With PBEsol, we obtain for Na6MnCl8 [Fm-3m] (+3% uniaxial strain along [110]) (remark: doubtful) a harmonic average of the effective mass of holes over crystal directions of 3.380 m_e.